DFT results

Q: What does r2SCAN ΔSCF on r2SCAN+rVV10 geometries give for a surface Zn atom (bonded to 5 O; 1.1 Å below the adsorbate-free surface's top heavy atom) beside intact adsorbed N2H4 on hydroxyl-terminated wurtzite ZnO(0001) with bridging OH at a surface density of 5.6 nm⁻² (θ = 0.92 nm⁻²) (remark: the slab has an unscreened polarization field; a bond of the surface opens)?
A: The final-state (screening) part of the Zn 2p3/2 shift (relative to the substrate's own line) is 0.37 eV.

Task: estimate the r2SCAN result for the Ge_2O≡Ge• dangling bond with added OH, near the GeO2/Ge(001) interface (depth in Ge = 0.8 Å, relative to interface 1) (remark: one site in one model; the site was built around H, so may be tight; a lower structure may be missing; the passivant also bonds to other atoms; its depth differs with its charge; not checked against measurements).
Answer: passivation reaction energy (negative if exothermic) exchanging atoms with O2 molecules and H2 molecules (Fermi level at mid-gap of Ge) -3.34 eV and passivation reaction energy (negative if exothermic) from H2O, releasing 1/2 H2 (Fermi level at mid-gap of Ge) -0.86 eV

Task: estimate the PBEsol result for Pca2₁ ZrO2 with 6.25% Ga on cation sites, compensated by vacancies on 1.56% of O sites (ε = 0% (biaxial), (001) film, Zr30Ga2O63 SQS supercell, uniform P reversal, oxygen moving across the cation planes via a Pbcm structure) (remark: not checked against measurements).
Answer: switching barrier 130.3 meV per formula unit, energy of the reversed state relative to the start, with the dopants left in place 8.6 meV per formula unit and spontaneous polarization (half the charge switched along c) 70.7 μC/cm²

Task: estimate the r2SCAN-D4/SMD//B3LYP-D4 result for the Si(NH2)(OH)2-NH2 + N(CH3)4⁺/OH⁻ reaction in water (Si–N cleavage, silicon nitride cluster model) (extra explicit H2O: 3, etchant: 1 mol/L, preassociated, mechanism: associative) (remark: this method missed its lab check; in ωB97M-V/SMD it lies below a neighboring minimum, so is no barrier from that side).
Answer: Gibbs energy of the third transition state relative to the separated reactants (Si-N breaks and H transfer, 25 °C) 0.6 kJ/mol

Q: What does r2SCAN give for Li on Sc's site in ScAl7N8 (space group Cm) (an ordered alloy) (remark: the spin is unsure)?
A: The unpaired electrons (charge +3) is 1, the unpaired electrons (charge 0) is 2, the unpaired electrons (charge -1) is 1, the unpaired electrons (charge -2) is 0.0, the local moment on the Li atom (charge +3, in its PAW sphere) is 0.01 μB and the local moment on the Li atom (charge 0, in its PAW sphere) is 0.03 μB.

Task: estimate the RPBE//r2SCAN+rVV10 result for the etch step (*N)2TiF2 + HCl(g) → (*N)TiClF2 + *NH (HCl breaking the Ti-N back bond; once the site has reacted with 1 HF; Ti in place of the reacting Si atom; the site also has a dative bond to *NH2) on β-Si3N4(0001) slab capped with 6.0 NH2/nm² and 6.0 NH/nm² (A_cell = 1.50 nm²) (remark: not checked against measurements).
Answer: reaction energy (from the separated reactants to the product) -0.98 eV

Task: estimate the optB86b-vdW on r2SCAN geometries result for Ir diffusing by the vacancy mechanism in Si2Ta (space group P6222, hexagonal) (substitutional on the Si site, paired with V_Si) (remark: not checked against measurements).
Answer: solute-vacancy binding energy (positive if they attract) 0.30 eV

Q: What does optB88-vdW//rev-vdW-DF2 give for the reaction Mo(acac)3(g) + 15/16 Si2H6(g) → Mo(s) + 15/8 SiH3OC(CH3)(CHC(CH3)(O))(g) + 9/16 CH2CCHCCH(g) + 9/16 CH3CHO(g) + 27/16 HCHO(g) (acac: acetylacetonate) (remark: this method missed its lab check, putting depositions too far uphill)?
A: The electronic reaction energy is 4.82 eV, the reaction free energy with each gas at 1 bar (200 °C) is 2.23 eV, the reaction free energy with each gas at 1 bar (300 °C) is 1.74 eV and the reaction free energy with each gas at 1 bar (400 °C) is 1.26 eV.

Task: estimate the harmonic transition-state theory on RPBE//rev-vdW-DF2 result for the elementary step CH3C* → CH2C* + H* at the Hf/N-terminated (100) surface of HfN.
Answer: log10 of the forward rate constant in s⁻¹ (200 °C) 5.5, log10 of the forward rate constant in s⁻¹ (300 °C) 6.7, log10 of the forward rate constant in s⁻¹ (400 °C) 7.6 and log10 of the backward rate constant in s⁻¹ (300 °C, per site at unit coverages) 3.0

Q: What does ωB97X-D3(BJ) give for the gas-phase formation of RuCl3I and HCl from RuCl4 and HI by protonolysis (remark: a ground state's spin is unsure)?
A: The Ru-I distance (new bond in the first product) is 2.47 Å, the Ru-I Mayer bond order (new bond in the first product) is 1.24 and the Hirshfeld charge on the Ru in the first product is 0.44 e.

Task: estimate the DD-PBE0 on HSE06 geometries result for a Se-on-O substitution (SeO) in monoclinic HfO2 (charge -1, spin 1/2, on the O site with 3 Hf at a mean 2.08 Å, about C1 symmetry, nucleus: Hf with 7 O at 2.05 to 2.27 Å, 3.09 Å from the atom with the most spin).
Answer: net spin on the atom (in its Voronoi cell) 0.172 electrons

Task: estimate the ωB97M-V/SMD//B3LYP-D4 result for the aqueous cleavage of the Si-H bond of Si(OSiH3)2(SiH3)-H (a cluster model of silicon's native oxide) by acid hydrolysis with H3O⁺ (extra explicit H2O: 3, etchant: 1 mol/L, pathway: direct, no adduct) (remark: this method missed its lab check; probably too high, as the hydronium must stay beside the bond).
Answer: gas-phase electronic part of the Gibbs energy barrier at 25 °C 45.2 kJ/mol, continuum solvation part of the Gibbs energy barrier at 25 °C 19.7 kJ/mol, zero-point part of the Gibbs energy barrier at 25 °C -0.7 kJ/mol, thermal enthalpy part of the Gibbs energy barrier at 25 °C -2.3 kJ/mol and entropic (-TΔS) part of the Gibbs energy barrier at 25 °C 60.8 kJ/mol